transition-state theory on optB88-vdW//r2SCAN+rVV10 (no better than guessing on published processes) gives the initial uptake of tricarbonyl(trimethylenemethane)ruthenium after the inhibitor 1-hexyne (100 Pa; a layer with a one-molecule gap in each cell wherever it stays) on Ru(0001) (bare) versus SiOCH, represented by methylated amorphous SiO2 with 2.8 Si–CH3 and 1.4 OH per nm² (partial pressure of the precursor: 10 Pa) (remark: r2SCAN+rVV10 missed its lab check on sticking probabilities; first steps on ideal surfaces, not a film's selectivity; one patch of a glass that a learned potential made; the limits are for a further step that takes 1 s or no time; the slab may have a lower form; this approach missed its lab check on selectivity; uptake on Ru(0001) is rough; uptake on SiOCH may be too low) a lower limit of log10 of the uptake rate on Ru(0001) over that on SiOCH (250 °C) of -19.2, a lower limit of log10 of the uptake rate on Ru(0001) over that on SiOCH (350 °C) of -16.3, a upper limit of log10 of the uptake rate on Ru(0001) over that on SiOCH (250 °C) of -17.6 and a upper limit of log10 of the uptake rate on Ru(0001) over that on SiOCH (350 °C) of -12.7.